DFT results

* Rb$_4$ZrSe$_4$ (rubidium zirconium selenide) [P-43m], lattice fixed to that of Rb$_4$TiSe$_4$: DFT (PBEsol) bulk modulus B$_0$ 21 GPa
* GeSi$_3$ [R3m]: GFN1-xTB (tight binding) volume 22.5 Å³ per atom